Relaxed structures from a DFT study of these cases:
- an N vacancy with added 2 H near the interface of Al2O3 on Al0.25Ga0.75N(0001)
- an N vacancy near the interface of Al2O3 on Al0.25Ga0.75N(0001)

They can include metastable forms and reference structures, such as a clean host or a free molecule. Learned potentials proposed many of the starting structures, and made any amorphous part.

A periodic cell (Al71Ga56H4N74O79, charge +1), relaxed in r2SCAN:
284
Lattice="11.4785 0 0 -0.4415 11.47 0 -0.3357 -0.4538 23.5157" pbc="T T T"
N 3.493 0.878 0.018
N 5.583 3.166 0.036
N 2.529 3.991 0.094
N 10.957 4.776 0.147
N 7.85 5.482 0.066
N 0.809 10.08 0.071
N 0.36 1.671 0.204
N 8.728 2.391 0.158
N 4.715 6.28 0.216
N 6.925 8.586 0.191
N 6.539 0.152 0.321
N 1.738 7.069 0.283
N 10.047 7.83 0.325
N 3.95 9.317 0.258
N 9.123 10.921 0.323
Al 5.178 1.446 0.727
Ga 2.186 2.173 0.717
Ga 7.35 3.709 0.694
Ga 10.479 2.984 0.771
Ga 4.321 4.449 0.76
Ga 1.236 5.241 0.814
Ga 9.571 5.992 0.821
Ga 6.545 6.754 0.785
Ga 2.571 10.613 0.765
Ga 10.963 11.326 0.814
Al 8.286 0.707 0.883
Al 3.489 7.564 0.854
Ga 0.359 8.341 0.858
Ga 8.673 9.088 0.896
Al 5.667 9.825 0.866
N 5.172 1.378 2.675
N 2.154 2.155 2.698
N 10.515 2.951 2.718
N 7.399 3.711 2.691
N 4.314 4.473 2.724
N 6.526 6.782 2.739
N 3.398 7.546 2.741
N 2.553 10.653 2.728
N 8.241 0.667 2.763
N 1.242 5.287 2.764
N 9.612 5.998 2.771
N 0.394 8.29 2.8
N 8.727 9.076 2.814
N 5.66 9.876 2.754
N 10.951 11.354 2.758
Al 6.503 0.167 3.342
Al 3.443 0.917 3.332
Ga 5.639 3.178 3.317
Ga 2.55 3.958 3.344
Ga 4.754 6.268 3.35
Ga 0.368 1.68 3.357
Ga 8.733 2.457 3.359
Ga 10.951 4.73 3.383
Ga 7.832 5.486 3.363
Al 1.683 7.029 3.379
Ga 10.068 7.792 3.386
Ga 6.954 8.563 3.406
Ga 3.869 9.35 3.354
Ga 0.811 10.098 3.402
Ga 9.163 10.875 3.394
N 6.522 0.159 5.246
N 3.406 0.877 5.256
N 0.316 1.699 5.32
N 8.785 2.454 5.319
N 5.649 3.195 5.28
N 2.546 3.955 5.3
N 10.928 4.683 5.345
N 7.813 5.523 5.318
N 4.798 6.297 5.311
N 1.666 7.014 5.279
N 10.035 7.817 5.339
N 3.837 9.37 5.313
N 9.172 10.816 5.349
N 6.991 8.541 5.36
N 0.83 10.105 5.355
Ga 8.288 0.659 5.928
Ga 5.177 1.412 5.888
Ga 2.1 2.171 5.934
Al 10.505 2.935 5.949
Ga 7.421 3.712 5.92
Ga 4.324 4.489 5.883
Ga 1.222 5.233 5.947
Ga 9.607 6.003 5.924
Al 6.534 6.785 5.912
Ga 3.43 7.558 5.915
Ga 0.347 8.302 5.937
Al 8.735 9.064 5.935
Ga 5.636 9.845 5.914
Al 2.553 10.618 5.929
Ga 11.387 -0.107 5.96
N 4.277 4.475 7.824
N 6.54 6.783 7.804
N 8.754 9.071 7.834
N -0.059 -0.085 7.921
N 8.286 0.679 7.891
N 5.162 1.429 7.851
N 2.063 2.204 7.93
N 10.503 2.872 7.863
N 7.449 3.673 7.878
N 1.252 5.198 7.926
N 9.621 5.982 7.87
N 3.433 7.6 7.874
N 0.349 8.286 7.891
N 5.585 9.85 7.867
N 2.569 10.602 7.858
Ga 5.637 3.221 8.431
Ga 4.766 6.274 8.408
Ga 6.964 8.593 8.449
Ga 6.502 0.169 8.492
Ga 3.409 0.923 8.5
Al 0.33 1.652 8.538
Al 8.756 2.418 8.473
Al 2.581 3.955 8.466
Ga 10.909 4.686 8.506
Ga 7.844 5.496 8.478
Ga 1.679 7.021 8.505
Ga 10.055 7.763 8.508
Al 3.861 9.351 8.464
Ga 0.797 10.063 8.531
Ga 9.192 10.855 8.509
N 4.78 6.243 10.331
N 6.418 0.191 10.444
N 8.79 2.423 10.364
N 5.605 3.244 10.361
N 2.67 3.948 10.371
N 7.812 5.5 10.435
N 6.93 8.678 10.387
N 3.853 9.374 10.366
N 0.336 1.623 10.478
N 10.881 4.649 10.48
N 1.696 6.983 10.485
N 10.048 7.716 10.457
N 0.829 9.984 10.501
N 9.209 10.852 10.459
Ga 7.408 3.673 10.931
Ga 1.238 5.147 10.892
Ga 5.108 1.511 11.045
Ga 2.157 2.162 11.009
Al 4.391 4.527 10.983
Ga 6.509 6.839 10.974
Ga 3.504 7.53 10.967
Ga 8.743 9.076 11.018
Al 5.592 9.899 10.996
Ga 8.264 0.652 11.079
Al 10.482 2.88 11.058
Ga 9.546 5.961 11.178
Ga 0.312 8.17 11.164
Al 2.499 10.344 11.186
Ga -0.506 11.248 11.206
H 8.253 0.595 12.611
O 7.304 3.282 12.746
O 4.746 4.714 12.739
O 1.134 4.947 12.72
O 6.596 7.322 12.742
O 5.317 9.959 12.723
O 4.692 1.888 12.829
O 1.853 2.346 12.847
O 3.903 7.483 12.767
O 9.077 8.908 12.836
O 10.414 2.931 12.893
O 2.568 10.729 12.888
O 9.055 6.067 13.031
O -0.234 10.651 12.993
O 0.227 7.776 13.055
Al 5.611 3.252 13.621
Al 0.552 3.498 13.649
Al 8.158 7.602 13.571
Al 5.316 8.353 13.694
Al 8.74 2.835 13.751
Al 4.057 6.023 13.771
Al 0.861 6.301 13.821
Al 4.153 10.869 13.837
Al 10.576 9.128 13.982
Al 1.14 11.041 14.212
Al 2.932 2.284 14.281
O 8.699 1.269 14.628
O 2.465 6.125 14.61
O -0.25 5.152 14.718
O 6.97 8.577 14.742
O 4.156 3.515 14.841
Al 9.374 5.669 14.806
O 4.269 9.386 14.848
O 5.589 0.429 14.865
O 5.092 6.8 14.94
O 3.128 0.6 14.982
O 8.982 3.96 15.036
O 9.647 7.566 14.992
O 0.47 0.685 15.107
O 6.677 2.91 15.087
O 0.726 9.507 15.105
O 9.467 10.194 15.122
O 1.445 3.02 15.16
Al 10.188 0.45 15.274
Al 7.072 1.117 15.469
O 7.546 5.89 15.541
Al 7.979 9.584 15.828
Al 6.511 7.264 16.012
Al 7.464 4.164 16.148
Al 2.484 6.452 16.347
Al 4.555 0.776 16.37
O 7.276 11.04 16.438
Al 0.687 1.958 16.507
Al -0.094 5.088 16.525
Al 4.109 9.115 16.542
Al 4.33 3.885 16.577
O 10.362 1.487 16.687
O 0.768 6.601 16.661
O 2.66 8.154 16.71
O 9.767 5.767 16.833
Al 0.973 8.887 16.75
Al 9.603 7.548 16.921
O 7.964 8.217 16.97
O 6.18 1.389 17.081
O 3.817 2.279 17.123
O 5.912 4.447 17.218
O 5.349 7.997 17.231
O 3.199 5.13 17.26
O 10.749 8.837 17.315
O 4.014 10.704 17.337
O 0.174 3.581 17.358
O 8.508 3.768 17.631
Al 9.511 2.381 17.906
Al 7.145 0.29 17.96
O 1.547 1.331 17.999
O 1.547 9.739 18.329
O 8.5 1.104 18.634
Al 9.06 5.293 18.578
Al 3.294 2.224 18.822
O 9.682 7.136 18.884
Al 5.077 7.599 18.941
Al 5.885 4.548 19.049
Al 10.295 9.264 18.99
Al 1.563 -0.116 19.058
O 5.924 10.712 19.133
Al 0.333 3.414 19.234
O 2.163 3.596 19.247
Al 2.926 5.247 19.245
O 8.702 10.058 19.236
O -0.609 10.974 19.172
O 10.569 2.153 19.33
O 10.709 4.89 19.31
O 4.644 5.925 19.264
O 1.655 6.564 19.3
O 3.752 8.736 19.295
Al 4.113 10.568 19.252
O 3.411 0.507 19.471
O 4.818 3.172 19.524
Al 1.948 8.368 19.526
Al 9.884 0.446 19.557
O 7.524 5.118 19.579
Al -0.21 6.597 19.706
Al 7.135 9.599 19.735
O 6.507 8.011 19.811
O 0.109 8.43 19.965
O 1.599 -0.376 21.009
O 6.731 1.995 21.216
O 0.53 3.546 21.167
O 3.035 5.07 21.17
O 3.991 10.525 21.212
O 9.343 0.563 21.282
O 3.407 2.198 21.417
Al 5.234 2.841 21.417
O 5.785 4.676 21.418
O 10.774 6.236 21.434
O 2.048 8.554 21.351
O 8.953 3.766 21.456
Al 7.586 5.041 21.522
O 7.251 9.677 21.505
Al 3.18 0.368 21.556
O 8.01 6.835 21.609
O 4.829 7.547 21.6
O 10.027 9.19 21.629
Al 0.483 9.505 21.642
Al 2.232 3.559 21.711
Al 8.341 2.042 21.785
Al 10.601 4.431 21.781
Al 6.626 7.992 21.762
Al 4.466 5.809 21.871
Al 3.67 8.907 21.905
Al 9.62 7.448 22.015
Al 8.766 10.409 22.016
H 0.01 1.192 22.698
H 6.231 -0.326 22.81
H 1.38 6.637 22.777

A periodic cell (Al71Ga56H4N74O79, charge +2, net moment 1 μB), relaxed in r2SCAN:
284
Lattice="11.4785 0 0 -0.4415 11.47 0 -0.3357 -0.4538 23.5157" pbc="T T T"
N 3.48 0.915 0.015
N 5.583 3.2 0.026
N 2.537 4.005 0.064
N 7.871 5.514 0.087
N 0.8 10.101 0.073
N 0.356 1.693 0.208
N 8.743 2.416 0.179
N 10.964 4.798 0.186
N 4.714 6.314 0.22
N 6.924 8.619 0.188
N 6.535 0.185 0.321
N 1.742 7.09 0.285
N 10.049 7.854 0.341
N 3.947 9.355 0.255
N 9.113 10.945 0.319
Al 5.177 1.469 0.729
Ga 2.171 2.204 0.73
Ga 7.373 3.74 0.714
Ga 10.488 3.004 0.801
Ga 4.314 4.487 0.762
Ga 1.251 5.263 0.823
Ga 6.551 6.787 0.788
Ga 2.561 10.634 0.773
Ga 10.952 11.346 0.814
Al 8.285 0.731 0.894
Ga 9.584 6.022 0.855
Al 3.489 7.596 0.858
Ga 0.361 8.36 0.868
Ga 8.671 9.113 0.903
Al 5.667 9.854 0.867
N 5.172 1.397 2.668
N 2.155 2.174 2.7
N 10.521 2.967 2.736
N 7.4 3.728 2.695
N 4.316 4.488 2.718
N 6.529 6.798 2.74
N 3.402 7.563 2.741
N 2.554 10.671 2.728
N 8.243 0.684 2.769
N 1.254 5.301 2.768
N 9.619 6.013 2.793
N 0.4 8.302 2.804
N 8.729 9.091 2.819
N 5.663 9.893 2.752
N 10.951 11.369 2.755
Al 6.506 0.181 3.342
Al 3.445 0.933 3.336
Ga 5.64 3.195 3.323
Ga 0.37 1.69 3.365
Ga 8.737 2.472 3.367
Ga 2.556 3.974 3.356
Ga 10.961 4.746 3.398
Ga 7.835 5.504 3.373
Ga 4.758 6.284 3.352
Al 1.691 7.043 3.387
Ga 10.074 7.809 3.396
Ga 6.957 8.578 3.41
Ga 3.874 9.363 3.354
Ga 0.81 10.111 3.401
Ga 9.167 10.888 3.399
N 6.528 0.163 5.243
N 3.409 0.881 5.259
N 0.32 1.704 5.323
N 8.79 2.464 5.32
N 5.652 3.202 5.282
N 2.551 3.962 5.308
N 7.817 5.528 5.324
N 4.803 6.298 5.312
N 1.675 7.02 5.285
N 10.044 7.822 5.343
N 3.847 9.368 5.305
N 0.832 10.108 5.347
N 9.182 10.82 5.349
N 10.938 4.691 5.356
N 6.997 8.541 5.361
Ga 8.299 0.664 5.916
Ga 5.187 1.415 5.884
Ga 2.1 2.179 5.935
Ga 7.425 3.718 5.923
Ga 4.328 4.495 5.892
Ga 9.613 6.01 5.929
Al 6.536 6.785 5.918
Ga 3.44 7.559 5.923
Ga 0.354 8.307 5.942
Al 8.743 9.065 5.932
Ga 5.643 9.845 5.908
Al 2.557 10.606 5.912
Ga -0.081 -0.103 5.962
Al 10.511 2.941 5.953
Ga 1.229 5.242 5.959
N 5.172 1.415 7.85
N 4.278 4.467 7.836
N 6.539 6.767 7.812
N 8.766 9.061 7.828
N 2.578 10.575 7.826
N -0.042 -0.083 7.922
N 8.308 0.678 7.872
N 2.068 2.197 7.938
N 10.509 2.873 7.866
N 7.449 3.667 7.881
N 1.261 5.198 7.939
N 9.625 5.982 7.875
N 3.448 7.59 7.883
N 0.36 8.286 7.893
N 5.599 9.838 7.859
Ga 3.406 0.89 8.397
Ga 5.637 3.209 8.422
Ga 4.768 6.262 8.436
Ga 6.979 8.577 8.435
Ga 6.533 0.156 8.457
Al 0.331 1.653 8.543
Al 8.76 2.414 8.468
Al 2.583 3.946 8.474
Ga 10.913 4.687 8.506
Ga 7.852 5.489 8.482
Ga 1.69 7.026 8.513
Ga 10.071 7.761 8.514
Al 3.872 9.345 8.463
Ga 0.815 10.059 8.537
Ga 9.207 10.846 8.488
N 6.506 0.151 10.399
O 3.337 0.82 10.431
N 8.782 2.417 10.358
N 5.602 3.229 10.361
N 2.663 3.932 10.387
N 7.826 5.486 10.444
N 4.77 6.222 10.373
N 6.955 8.639 10.373
N 3.866 9.4 10.365
N 9.237 10.826 10.429
N 0.315 1.633 10.503
N 10.884 4.649 10.477
N 1.712 6.995 10.494
N 10.083 7.717 10.466
N 0.881 10.009 10.505
Ga 7.407 3.666 10.931
Ga 1.235 5.17 10.881
Al 5.629 9.871 10.94
Al 4.383 4.496 11.01
Ga 6.516 6.819 10.967
Ga 3.51 7.572 10.975
Ga 8.762 9.06 11.004
Ga 8.318 0.623 11.072
Ga 5.277 1.467 11.074
Ga 2.06 2.23 11.068
Al 10.451 2.89 11.059
Al 2.563 10.55 11.127
Ga 9.563 5.967 11.18
Ga 0.353 8.213 11.175
Ga -0.496 11.224 11.175
H 8.357 0.546 12.599
O 7.234 3.212 12.731
O 1.094 4.963 12.709
O 6.581 7.269 12.746
O 5.384 9.927 12.671
O 4.681 4.568 12.81
O 3.913 7.492 12.787
O 9.058 8.898 12.829
O 1.903 2.391 12.914
O 10.355 2.975 12.895
O 2.625 10.873 12.904
O 9.054 6.057 13.043
O -0.239 10.594 12.953
O 0.241 7.791 13.072
Al 8.145 7.588 13.559
Al 5.605 3.116 13.724
Al 0.448 3.573 13.655
Al 5.34 8.367 13.68
Al 4.286 10.948 13.706
Al 8.667 2.889 13.785
Al 4.086 6.016 13.763
Al 0.885 6.321 13.819
Al 10.542 9.131 13.98
O 5.566 1.04 14.058
Al 1.062 11.068 14.178
Al 2.723 2.348 14.483
O 8.547 1.317 14.614
O 2.492 6.065 14.595
O -0.24 5.192 14.733
O 6.962 8.557 14.71
Al 9.401 5.697 14.819
O 0.3 0.788 14.902
O 4.117 3.341 14.942
O 4.429 9.601 14.858
O 5.066 6.836 14.964
O 9.646 7.588 14.984
O 2.916 0.681 15.135
O 6.692 3.101 15.103
O 9.009 3.996 15.071
O 0.672 9.563 15.128
O 9.377 10.236 15.111
Al 10.043 0.499 15.172
O 1.283 3.102 15.204
Al 6.829 1.229 15.375
O 7.567 5.946 15.613
Al 7.872 9.648 15.791
Al 6.496 7.304 16.026
Al 7.482 4.23 16.209
Al 2.562 6.449 16.321
O 6.949 11.03 16.276
Al 0.509 1.924 16.414
Al 4.105 9.2 16.506
O 10.249 1.496 16.629
Al -0.053 5.092 16.553
O 2.689 8.184 16.578
Al 4.381 3.769 16.684
O 0.836 6.612 16.656
Al 0.952 8.805 16.727
Al 3.267 0.703 16.909
O 9.813 5.812 16.858
Al 9.553 7.59 16.874
O 6.147 1.577 16.976
O 7.934 8.296 16.958
O 5.326 8.074 17.229
O 5.918 4.482 17.285
O 3.219 5.114 17.284
O 10.733 8.813 17.317
O 0.193 3.547 17.396
O 3.799 10.734 17.361
O 1.534 0.847 17.497
O 3.674 2.346 17.459
O 8.523 3.817 17.677
Al 6.987 0.382 17.828
Al 9.427 2.358 17.896
O 1.514 9.645 18.337
O 8.437 1.042 18.563
Al 9.073 5.346 18.593
O 9.655 7.182 18.924
Al 5.058 7.644 18.936
Al 1.491 -0.215 19.014
Al 10.231 9.203 18.998
Al 5.938 4.649 19.092
O 5.832 10.771 19.053
Al 2.909 5.27 19.227
O -0.66 10.941 19.157
O 10.569 2.106 19.27
Al 3.513 2.351 19.266
Al 0.273 3.446 19.27
O 2.144 3.567 19.341
O 10.709 4.927 19.304
O 4.642 5.965 19.283
O 1.629 6.56 19.317
O 3.717 8.741 19.318
O 8.661 10.057 19.252
Al 4.039 10.57 19.254
O 3.283 0.526 19.355
Al 9.817 0.399 19.521
O 7.559 5.19 19.617
Al 1.922 8.348 19.564
O 4.984 3.247 19.671
Al -0.234 6.616 19.737
Al 7.059 9.695 19.718
O 6.479 8.083 19.805
O 0.082 8.43 20.006
O 1.562 -0.38 20.99
O 0.48 3.557 21.184
O 3.051 5.085 21.163
O 3.924 10.574 21.178
O 9.343 0.584 21.264
O 6.774 1.993 21.265
O 3.379 2.189 21.274
O 2.028 8.563 21.375
Al 5.356 2.918 21.541
O 8.961 3.796 21.474
O 5.826 4.756 21.482
O 10.75 6.247 21.458
O 7.188 9.76 21.497
Al 3.107 0.361 21.607
Al 7.617 5.105 21.564
O 8 6.898 21.622
O 4.819 7.593 21.606
O 9.994 9.214 21.639
Al 2.201 3.595 21.681
Al 0.447 9.508 21.652
Al 8.383 2.064 21.812
Al 10.588 4.46 21.842
Al 6.614 8.051 21.755
Al 4.466 5.856 21.879
Al 3.653 8.938 21.905
Al 9.61 7.48 22.036
Al 8.734 10.437 22.011
H -0.004 1.221 22.702
H 6.249 -0.292 22.811
H 1.383 6.664 22.78

A periodic cell (Al71Ga56H6N74O79, charge +5), relaxed in r2SCAN:
286
Lattice="11.4785 0 0 -0.4415 11.47 0 -0.3357 -0.4538 23.5157" pbc="T T T"
N 5.592 3.195 0.029
N 3.49 0.917 0.059
N 2.538 3.996 0.058
N 7.884 5.512 0.084
N 0.816 10.106 0.082
N 0.371 1.694 0.22
N 8.755 2.417 0.177
N 10.976 4.794 0.2
N 4.731 6.312 0.213
N 6.94 8.619 0.19
N 6.546 0.189 0.337
N 1.755 7.089 0.271
N 10.072 7.848 0.312
N 3.96 9.362 0.265
N 9.129 10.945 0.31
Al 5.191 1.47 0.745
Ga 2.179 2.207 0.747
Ga 7.387 3.739 0.703
Ga 4.322 4.49 0.741
Ga 10.495 3 0.799
Ga 1.265 5.267 0.813
Ga 9.595 6.027 0.847
Ga 6.565 6.788 0.777
Al 3.503 7.594 0.843
Ga 2.572 10.631 0.792
Ga 10.962 11.345 0.805
Al 8.303 0.729 0.886
Ga 0.374 8.356 0.852
Ga 8.693 9.109 0.882
Al 5.686 9.852 0.864
N 5.185 1.396 2.708
N 2.169 2.172 2.739
N 10.53 2.968 2.736
N 7.417 3.727 2.691
N 4.329 4.491 2.708
N 6.544 6.794 2.734
N 3.412 7.558 2.73
N 8.265 0.681 2.767
N 1.261 5.305 2.761
N 9.633 6.014 2.787
N 0.412 8.3 2.793
N 8.751 9.086 2.805
N 5.681 9.886 2.754
N 2.57 10.676 2.767
N 10.964 11.366 2.75
Al 6.536 0.168 3.323
Ga 0.363 1.685 3.343
Ga 5.659 3.214 3.298
Ga 2.567 3.994 3.328
Ga 4.773 6.287 3.331
Ga 3.896 9.347 3.329
Al 3.46 0.934 3.35
Ga 8.749 2.471 3.354
Ga 10.971 4.746 3.385
Ga 7.852 5.505 3.357
Al 1.701 7.045 3.373
Ga 10.09 7.806 3.383
Ga 6.983 8.568 3.389
Ga 0.809 10.101 3.383
Ga 9.185 10.878 3.381
N 6.571 0.137 5.238
N 0.3 1.696 5.312
N 8.799 2.461 5.319
N 5.677 3.229 5.277
N 2.56 3.998 5.289
N 7.837 5.528 5.316
N 4.818 6.298 5.305
N 1.683 7.026 5.28
N 10.058 7.815 5.34
N 7.02 8.531 5.35
N 3.869 9.341 5.288
N 0.829 10.095 5.34
N 9.209 10.808 5.343
N 3.43 0.887 5.4
N 10.946 4.685 5.354
Ga 5.311 1.441 5.803
Ga 2.029 2.262 5.848
Ga 8.349 0.655 5.892
Ga 7.46 3.733 5.907
Ga 4.336 4.511 5.867
Ga 1.222 5.263 5.948
Ga 9.626 6.009 5.918
Al 6.555 6.78 5.9
Ga 3.448 7.541 5.911
Ga 0.356 8.296 5.939
Al 8.76 9.056 5.922
Ga 5.661 9.809 5.875
Al 2.553 10.518 5.86
Ga -0.068 -0.114 5.959
Al 10.508 2.945 5.952
Ga 3.434 0.941 7.701
N 4.277 4.475 7.826
N 6.553 6.754 7.803
N 8.78 9.056 7.826
N 5.602 9.797 7.834
N 2.592 10.565 7.817
N -0.012 -0.086 7.938
N 8.35 0.663 7.857
N 5.252 1.424 7.87
N 2.063 2.222 7.914
N 10.521 2.863 7.883
N 7.474 3.667 7.882
N 1.256 5.199 7.935
N 9.637 5.977 7.872
N 3.444 7.585 7.884
N 0.373 8.285 7.902
Ga 6.607 0.071 8.362
Ga 5.663 3.269 8.352
Ga 4.78 6.277 8.411
Ga 6.999 8.554 8.424
Al 0.341 1.648 8.542
Al 8.773 2.4 8.47
Al 2.579 3.969 8.455
Ga 10.914 4.685 8.512
Ga 7.873 5.492 8.479
Ga 1.688 7.013 8.518
Ga 10.08 7.751 8.51
Al 3.882 9.328 8.466
Ga 0.825 10.049 8.549
Ga 9.238 10.828 8.488
H 3.207 0.414 9.71
N 6.546 0.057 10.338
N 8.771 2.385 10.37
N 5.571 3.211 10.356
N 2.646 3.946 10.386
N 7.817 5.463 10.447
N 4.786 6.209 10.354
N 6.96 8.622 10.365
N 3.86 9.352 10.379
N 9.259 10.813 10.434
Ga 5.349 1.405 10.523
N 10.861 4.633 10.494
N 1.701 6.958 10.513
N 10.071 7.695 10.464
N 0.896 9.978 10.526
O 3.402 0.721 10.621
N 0.341 1.622 10.585
Ga 7.415 3.653 10.94
Ga 1.183 5.159 10.931
Ga 2.05 2.267 11.028
Al 4.377 4.517 10.974
Ga 6.525 6.81 10.963
Ga 3.506 7.512 10.974
Ga 8.763 9.044 11.005
Al 5.625 9.813 10.959
Ga 8.344 0.59 11.088
Al 10.423 2.893 11.104
Ga 9.542 5.961 11.21
Ga 0.326 8.169 11.186
Ga -0.49 11.17 11.22
Al 2.545 10.331 11.296
H 8.25 0.465 12.604
O 7.142 3.227 12.718
H 3.197 3.335 12.721
O 6.55 7.268 12.735
O 5.331 9.947 12.676
O 2.862 2.407 12.78
O 4.56 4.528 12.8
O 1.019 4.868 12.779
O 3.874 7.478 12.792
O 9.039 8.883 12.823
O 10.238 3.003 12.921
O -0.233 10.533 12.971
O 2.591 10.811 13.001
O 9.043 6.053 13.075
O 0.228 7.749 13.063
Al 8.112 7.588 13.561
Al 5.316 8.365 13.697
Al 5.596 3.128 13.79
Al 4.047 6.021 13.795
Al 0.893 6.325 13.846
Al 4.263 10.958 13.77
Al 8.518 2.921 13.864
Al 0.063 3.796 13.879
O 5.516 1.117 13.976
Al 10.498 9.098 14.017
Al 1.041 10.97 14.252
O 8.51 1.287 14.571
Al 2.803 2.315 14.599
O 2.465 6.055 14.642
O 6.937 8.55 14.702
O 0.294 0.697 14.914
O -0.249 5.294 14.862
Al 9.355 5.754 14.901
O 4.439 9.598 14.882
O 1.218 2.977 14.954
O 4.159 3.388 15.015
O 5.056 6.833 14.953
O 9.609 7.625 15.002
Al 10.015 0.487 15.148
O 6.797 3.099 15.074
O 9.077 4.013 15.089
O 0.63 9.472 15.149
O 9.333 10.232 15.104
O 2.936 0.65 15.2
Al 6.816 1.196 15.355
O 7.531 5.931 15.59
Al 7.829 9.652 15.786
Al 6.474 7.299 16.036
O 6.892 11.035 16.247
Al 7.48 4.241 16.26
Al 0.497 1.885 16.379
Al 2.529 6.458 16.379
Al 4.1 9.185 16.531
O 10.22 1.543 16.561
O 2.677 8.19 16.574
Al 4.378 3.801 16.765
Al -0.116 5.167 16.782
O 0.808 6.671 16.771
Al 0.924 8.77 16.779
O 6.123 1.595 16.934
O 9.724 5.879 16.858
Al 9.515 7.658 16.922
Al 3.258 0.677 17.014
O 7.883 8.308 16.961
O 5.305 8.04 17.238
O 0.311 3.522 17.298
O 5.936 4.482 17.32
O 3.218 5.135 17.323
O 10.699 8.865 17.355
O 3.833 10.716 17.369
O 1.496 0.834 17.493
O 3.639 2.364 17.46
O 8.546 3.842 17.686
Al 6.95 0.399 17.817
Al 9.404 2.354 17.869
O 1.517 9.646 18.349
O 8.426 1.04 18.525
Al 9.063 5.392 18.607
Al 1.484 -0.214 19.028
O 10.836 4.995 19.047
O 9.649 7.205 18.951
Al 5.068 7.645 18.958
Al 5.949 4.653 19.15
Al 10.228 9.225 19.054
O 5.832 10.798 19.062
O 10.566 2.135 19.214
Al 0.31 3.438 19.215
O -0.661 10.958 19.203
O 3.283 0.526 19.258
Al 3.511 2.348 19.281
Al 2.926 5.28 19.27
O 4.657 5.967 19.317
O 3.733 8.751 19.337
O 8.655 10.08 19.255
Al 4.047 10.575 19.265
O 2.159 3.573 19.355
O 1.671 6.579 19.351
Al 9.806 0.414 19.512
O 7.579 5.2 19.629
Al 1.945 8.363 19.587
O 4.987 3.235 19.673
Al -0.194 6.635 19.715
Al 7.055 9.72 19.729
O 6.493 8.101 19.807
O 0.102 8.432 20.017
O 1.586 -0.365 20.999
O 0.464 3.579 21.139
O 3.065 5.073 21.18
O 3.92 10.602 21.183
O 9.354 0.599 21.255
O 6.785 1.989 21.262
O 3.365 2.161 21.265
O 10.718 6.193 21.389
O 2.042 8.58 21.394
Al 5.369 2.909 21.543
O 8.977 3.795 21.46
O 5.843 4.75 21.462
O 7.19 9.775 21.506
Al 7.634 5.11 21.574
O 8.001 6.902 21.624
O 4.83 7.603 21.611
O 10.004 9.216 21.62
Al 3.106 0.361 21.668
Al 2.19 3.587 21.664
Al 0.464 9.52 21.66
Al 8.393 2.065 21.808
Al 6.625 8.062 21.754
Al 10.592 4.439 21.874
Al 4.484 5.861 21.87
Al 3.669 8.954 21.91
Al 9.622 7.47 22.001
Al 8.745 10.446 21.998
H 0.02 1.225 22.714
H 6.255 -0.279 22.826
H 1.406 6.662 22.765
